- single Co adatom on Co(0001) with 25% of the surface-layer atoms replaced by Sn: r²SCAN+rVV10 (remark: this method missed its lab check on metal adatoms; the added element's arrangement is assumed) adsorption energy from the free atom (negative if bound) -3.658 eV
- a single Mo adatom on Cu(100) with Mg in a quarter of its top layer: r²SCAN+rVV10 (remark: this method missed its lab check on metal adatoms; the adatom is metastable, as it's lower once it enters or rearranges the surface; the added element's arrangement is assumed) adsorption energy from the free atom (negative if bound) -2.544 eV
- Ce adatom on Ag(111): PBEsol (remark: the same calculation in r2SCAN+rVV10 missed its lab check on metal adatoms) adsorption energy from the free atom (negative if bound) -3.818 eV
- a single Au adatom on one layer of pseudomorphic Au on W(110): RPBE (remark: the same calculation in r2SCAN+rVV10 missed its lab check on metal adatoms; the added element's arrangement is assumed) adsorption energy from the free atom (negative if bound) -2.207 eV
- Ta adatom on Ru(0001): r²SCAN+rVV10 (remark: this method missed its lab check on metal adatoms) adsorption energy from the free atom (negative if bound) -8.049 eV
- single Ru adatom on bare wurtzite ZnO(10-10): PBEsol (remark: the same calculation in r2SCAN+rVV10 missed its lab check on metal adatoms; the adatom is metastable, as it's lower once it enters or rearranges the surface; functionals disagree on its spin) adsorption energy from the free atom (negative if bound) -2.575 eV
- single Ru atom adsorbed on Rh(111) at a biaxial strain of −3%: PBEsol (remark: the same calculation in r2SCAN+rVV10 missed its lab check on metal adatoms) adsorption energy from the free atom (negative if bound) -5.170 eV
- single Cu adatom on bare rutile TiO2(110): rev-vdW-DF2 (remark: the same calculation in r2SCAN+rVV10 missed its lab check on metal adatoms; depends on the slab's thickness) adsorption energy from the free atom (negative if bound) -1.829 eV
- single Ir adatom on a bilayer of Pt adopting the in-plane lattice of Ir(111): PBEsol (remark: the same calculation in r2SCAN+rVV10 missed its lab check on metal adatoms; functionals disagree on its spin; the added element's arrangement is assumed) adsorption energy from the free atom (negative if bound) -5.068 eV
- lone Mo ad-atom directly on GaN(101̄0), with no layer in between: HSE06+D3(BJ)//r²SCAN+rVV10 (remark: the same calculation in r2SCAN+rVV10 missed its lab check on metal adatoms; the adatom is metastable, as it's lower once it enters or rearranges the surface) adsorption energy from the free atom (negative if bound) -2.581 eV
- isolated Cu adatom on Ta(110) whose top layer contains Ge at a fraction of 1/4: PBEsol (remark: the same calculation in r2SCAN+rVV10 missed its lab check on metal adatoms; the clean slab's structure differs between functionals; the added element's arrangement is assumed) adsorption energy from the free atom (negative if bound) -3.834 eV
- single Ru adatom on θ-TaN(0001), with a full layer of NH in the places of the next N: RPBE (remark: the same calculation in r2SCAN+rVV10 missed its lab check on metal adatoms; the adatom is metastable, as it's lower once it enters or rearranges the surface; it has partly or wholly broken a bond of the surface; an idealized termination) adsorption energy from the free atom (negative if bound) -2.472 eV
- adsorbed Cu monomer on Ti(0001) stretched biaxially by 1.5%: PBEsol (remark: the same calculation in r2SCAN+rVV10 missed its lab check on metal adatoms) adsorption energy from the free atom (negative if bound) -3.861 eV
- Mn/graphene (single adatom): r²SCAN+rVV10 (remark: this method missed its lab check on metal adatoms) adsorption energy from the free atom (negative if bound) -0.407 eV
- Mo adatom on Pd(100): PBEsol (remark: the same calculation in r2SCAN+rVV10 missed its lab check on metal adatoms; the adatom is metastable, as it's lower once it enters or rearranges the surface; functionals disagree on its spin) adsorption energy from the free atom (negative if bound) -5.866 eV
- isolated Ru adatom on Mo(110) whose top layer contains In at a fraction of 1/4: PBEsol (remark: the same calculation in r2SCAN+rVV10 missed its lab check on metal adatoms; the added element's arrangement is assumed) adsorption energy from the free atom (negative if bound) -6.766 eV
- a single Pt adatom on bare AlN(10-10): rev-vdW-DF2 (remark: the same calculation in r2SCAN+rVV10 missed its lab check on metal adatoms) adsorption energy from the free atom (negative if bound) -4.211 eV